Calculated properties

Ca1 Rh5 Ti4 (P4/mmm, no. 123); r2SCAN; net spin moment 0.00 Bohr magnetons per atom
ZnSnSbP (I212121); HSE06; theoretical Eg^dir 0.51 eV